Calculated properties

ScZrRuCu (F-43m) | DFT-r2SCAN | perceptual lightness L*: 75 | CIELAB red-green coordinate a*: 3 | CIELAB yellow-blue coordinate b*: 4 | CIELAB chroma C*: 5